DFT results

Within one-shot HSE06 on r2SCAN+rVV10 orbitals and geometries, a freestanding (001)-oriented brookite (Pbca) TiO₂ film 6 cation layers thick (Miller indices referred to a 9.2 × 5.4 × 5.1 Å cell, 1 NH₃ adsorbed per 50 Å² surface cell on each side) (remark: not checked against measurements; these methods wrongly put other TiO2 phases below rutile) is found to have a total energy referenced to the bulk P42/mnm rutile phase and isolated NH₃ molecules (T = 0 K) of 150.4 meV per cation and an E_rel of the parent bulk (ref. bulk rutile, P42/mnm) of -42.7 meV per cation.